Computed values

Q: What does PET-MAD-S 1.6 (machine-learned potential) give for N1 Ti1 W1 (space group I41md)?
A: The c44 is 98.68 GPa, the Hill-averaged Poisson ratio is 0.342, the longitudinal sound speed in the polycrystalline material is 5.607 km/s, the transverse sound velocity vt of the polycrystalline aggregate is 2.751 km/s and the Debye temperature (elastic) is 401.6 K.

Q: What does PBEsol give for Br1 F2 Rb1 (space group R-3m)?
A: The c44 is -0.84 GPa.

Q: What does PET-MAD-S 1.6+D3(BJ) (machine-learned potential) give for Ga2 N8 Sn3 Zn3 (space group P-4)?
A: The c44 is 115.4 GPa and the Hill-averaged Poisson ratio is 0.292.

Task: estimate the PET-OMAD-S (machine-learned potential) result for As1 Ga1 In5 N1 P4 (space group R3).
Answer: c44 27.28 GPa, largest normal-mode wavenumber at the simulation cell's Brillouin-zone center 465.2 cm^-1, mixing enthalpy with respect to R3 In6NP4As and R3 Ga6NP4As -13.22 meV per atom, Hill-averaged Poisson ratio 0.302, Vickers hardness (empirical model) 4.897 GPa and longitudinal sound speed in the polycrystalline material 4.704 km/s

Task: estimate the SevenNet-l3i5+D3(BJ) (machine-learned potential) result for Y3Sc4N7 (space group I4mm).
Answer: c44 123.5 GPa and Hill-averaged Poisson ratio 0.217

Q: What does PET-OMat-S (machine-learned potential) give for Ca1 Ga4 Ti2 (space group I4/mmm)?
A: The c44 is 48.04 GPa, the Hill-averaged Poisson ratio is 0.221, the longitudinal sound speed in the polycrystalline material is 5.157 km/s, the transverse sound velocity vt of the polycrystalline aggregate is 3.087 km/s and the Debye temperature (elastic) is 388.2 K.

Task: estimate the MACE-MPA-0 (machine-learned potential) result for Fe3 V1 Zr2 (space group P63/mmc).
Answer: c44 20.94 GPa, Hill-averaged Poisson ratio 0.366, longitudinal sound speed in the polycrystalline material 5.357 km/s, transverse sound velocity vt of the polycrystalline aggregate 2.464 km/s and Debye temperature (elastic) 335.2 K

Task: estimate the PET-OMAD-S (machine-learned potential) result for Au8 Sn1 (space group I4/mmm).
Answer: c44 14.54 GPa, largest normal-mode wavenumber at the simulation cell's Brillouin-zone center 126.7 cm^-1, Hill-averaged Poisson ratio 0.457, longitudinal sound speed in the polycrystalline material 2.986 km/s, transverse sound velocity vt of the polycrystalline aggregate 0.838 km/s and Debye temperature (elastic) 109.5 K

Q: What does MEAM (force field) give for Co8 V1 (space group I4/mmm)?
A: The c44 is 93.20 GPa, the Hill-averaged Poisson ratio is 0.334, the longitudinal sound speed in the polycrystalline material is 5.788 km/s, the transverse sound velocity vt of the polycrystalline aggregate is 2.893 km/s and the Debye temperature (elastic) is 433.3 K.

Task: estimate the PET-OMat-S (machine-learned potential) result for S2 Te1 Zn3 (space group P3m1).
Answer: c44 21.99 GPa and Hill-averaged Poisson ratio 0.293

Q: What does HSEsol give for Br3 Cs1 K2 (space group I4/mmm)?
A: The c44 is 4.12 GPa, the Hill-averaged Poisson ratio is 0.288, the longitudinal sound speed in the polycrystalline material is 2.724 km/s, the transverse sound velocity vt of the polycrystalline aggregate is 1.486 km/s and the Debye temperature (elastic) is 144.6 K.

Task: estimate the SevenNet-l3i5 (machine-learned potential) result for Cu2 F8 Zr1 (space group I422).
Answer: c44 31.58 GPa and Hill-averaged Poisson ratio 0.263

Task: estimate the PET-OMAD-S (machine-learned potential) result for Ru2PtAg (space group R3m).
Answer: c44 54.88 GPa, Hill-averaged Poisson ratio 0.321, longitudinal sound speed in the polycrystalline material 4.885 km/s, transverse sound velocity vt of the polycrystalline aggregate 2.509 km/s and Debye temperature (elastic) 342.6 K

Q: What does HSE06 give for delafossite copper indium oxide?
A: The c44 is 19.29 GPa, the Hill-averaged Poisson ratio is 0.365, the longitudinal sound speed in the polycrystalline material is 5.509 km/s, the transverse sound velocity vt of the polycrystalline aggregate is 2.539 km/s and the Debye temperature (elastic) is 355.7 K.

Task: estimate the EAM (force field) result for Al1 Cu1 Ni2 (space group R-3m).
Answer: c44 28.29 GPa and Hill-averaged Poisson ratio 0.285

Task: estimate the MEAM (force field) result for Ni8 Ti1 (space group I4/mmm).
Answer: c44 120.9 GPa, Hill-averaged Poisson ratio 0.319, longitudinal sound speed in the polycrystalline material 5.677 km/s, transverse sound velocity vt of the polycrystalline aggregate 2.926 km/s and Debye temperature (elastic) 435.3 K

Task: estimate the SevenNet-0 (machine-learned potential) result for Bi1 C1 Hf2 (space group P63/mmc).
Answer: c44 35.95 GPa, Hill-averaged Poisson ratio 0.324, longitudinal sound speed in the polycrystalline material 3.722 km/s, transverse sound velocity vt of the polycrystalline aggregate 1.898 km/s and Debye temperature (elastic) 240.5 K

Task: estimate the EAM (force field) result for Co1 Ti2 W1 (space group Cmmm).
Answer: c44 99.76 GPa, Hill-averaged Poisson ratio 0.332, longitudinal sound speed in the polycrystalline material 5.282 km/s, transverse sound velocity vt of the polycrystalline aggregate 2.650 km/s and Debye temperature (elastic) 353.8 K

Task: estimate the HSE06 result for Al2SiS (space group I-42d).
Answer: c44 48.34 GPa, Hill-averaged Poisson ratio 0.273, longitudinal sound speed in the polycrystalline material 7.459 km/s, transverse sound velocity vt of the polycrystalline aggregate 4.165 km/s and Debye temperature (elastic) 496.0 K

Q: What does PBEsol give for Ba1 Fe2 O9 Sn1 Sr2 (space group P-3m1)?
A: The c44 is 81.84 GPa, the largest normal-mode wavenumber at the simulation cell's Brillouin-zone center is 741.5 cm^-1, the maximum site-projected spin moment is 2.989 Bohr magnetons, the Hill-averaged Poisson ratio is 0.257, the longitudinal sound speed in the polycrystalline material is 6.463 km/s and the transverse sound velocity vt of the polycrystalline aggregate is 3.696 km/s.

Q: What does SevenNet-0 (machine-learned potential) give for Be1 Cd4 S5 (space group I-4)?
A: The c44 is 26.78 GPa, the Hill-averaged Poisson ratio is 0.345, the longitudinal sound speed in the polycrystalline material is 4.325 km/s, the transverse sound velocity vt of the polycrystalline aggregate is 2.106 km/s and the Debye temperature (elastic) is 246.8 K.

Task: estimate the PET-OMAD-S (machine-learned potential) result for Zr4TiZn5 (space group P4/mmm).
Answer: c44 70.02 GPa, Hill-averaged Poisson ratio 0.362, longitudinal sound speed in the polycrystalline material 4.704 km/s, transverse sound velocity vt of the polycrystalline aggregate 2.189 km/s and Debye temperature (elastic) 284.1 K

Q: What does PBEsol give for Ba5 Ga1 Mg4 (space group P4/mmm)?
A: The c44 is 20.60 GPa, the Hill-averaged Poisson ratio is 0.249, the longitudinal sound speed in the polycrystalline material is 3.040 km/s, the transverse sound velocity vt of the polycrystalline aggregate is 1.757 km/s and the Debye temperature (elastic) is 173.5 K.

Task: estimate the PET-OMat-S (machine-learned potential) result for Al1 Mn1 Si1 (space group I4mm).
Answer: c44 182.7 GPa, Hill-averaged Poisson ratio 0.206, longitudinal sound speed in the polycrystalline material 8.393 km/s, transverse sound velocity vt of the polycrystalline aggregate 5.106 km/s and Debye temperature (elastic) 730.1 K